When the reaction [C6H13S]* + Mo(CO)6 → [C6H13S]Mo(CO)5* + CO at a full inhibitor layer of hexanethiol (bound by HexSH → C6H13S* + ½ H2; 5.6 per nm²) on bare TiN(100) slab (lateral cell area 1.78 nm², under 10 Pa of gas) is calculated with transition-state theory on optB88-vdW//r²SCAN+rVV10 (remark: not checked against measurements; from a constrained structure, not a true saddle; with estimated vibrations), the log10 of the reaction probability per collision (250 °C) is -60.2.